Calculated properties

Compound & Space group & Case & Method & Remark & Result & experiment \\
\hline
C40 VSi$_2$ & P6$_2$22 & - & LDA & doubtful: it includes the strain energy of another functional's geometry & energy of formation -0.57 eV per atom & formation enthalpy -122.2 kJ/mol (hexagonal, 298 K) \\
Ag2BeS4Si & I-42m & - & PBEsol & - & volume 18.6 Å³ per atom & - \\
Ag$_2$HgGeS$_3$Te & Cm & +3% (001) biaxial strain & GW (G₀W₀@r²SCAN) & doubtful & computed band gap 0.61 eV & - \\
Pb$_3$CdSSe$_3$ & R3m & - & PBEsol & - & volume 26.1 Å³ per atom & - \\
TiNbMoGa & P4mm & - & PET-OMat-S (machine-learned potential) & - & elastic constant C44 62.90 GPa; Poisson's ratio (Hill average) 0.319; longitudinal speed of sound in a polycrystal 5.541 km/s; transverse speed of sound in a polycrystal 2.854 km/s; elastic Debye temperature 374.7 K & - \\
Pb3Hg3S4Se2 & P3m1 & - & PET-OMAD-S+D3(BJ) (machine-learned potential) & - & energy of formation -0.23 eV per atom & - \\
Zr4CO3 & Pm-3m & - & HSE06 & doubtful: the cell and its end members may not have kept one structure & energy of mixing from ZrC and ZrO in the Fm-3m structure -98.58 meV/atom & - \\
AlSI & C2/m & - & DD-r²SCANH & - & computed band gap 3.58 eV & - \\
Pt$_4$Si$_3$Ge & Pm & ε_[001] = -2%, uniaxial & r2SCAN & without LO-TO splitting & top optical phonon 407 cm⁻¹ & - \\
MgAgCu$_2$ & I4/mmm & - & HSE06 & - & volume 15.0 Å³ per atom & - \\
BaScSiF & P4/nmm & +0.75% (100) biaxial strain & PBEsol & without LO-TO splitting & top optical phonon 309 cm⁻¹ & - \\
Hf$_2$NbC$_3$ & P$\bar{3}$m1 & - & LDA & - & density of states within about 0.2 eV of the Fermi level 0.266 states/eV per atom & - \\
Te2SeSO8 & Cm & +1% biaxial strain in the (010) plane & PBEsol & - & energy relative to the unstrained cell 0.509 meV/atom; mean in-plane stress, positive in tension 0.520 GPa & - \\
InAl$_2$P$_2$Bi & Cm & - & PET-OMAD-S (machine-learned potential) & - & shear modulus (Hill average) 28.80 GPa; Young's modulus (Hill average) 74.51 GPa; Poisson's ratio (Hill average) 0.294; longitudinal speed of sound in a polycrystal 4.519 km/s; transverse speed of sound in a polycrystal 2.442 km/s; elastic Debye temperature 276.8 K & - \\
HfCoGe2 & P4/nmm & +1.5% biaxial strain in the (110) plane & r2SCAN & - & strain normal to the (110) plane -0.743 % & - \\
Li$_2$BaS$_2$ & I4/mmm & - & PET-OMat-S (machine-learned potential) & - & energy of formation -1.62 eV per atom & - \\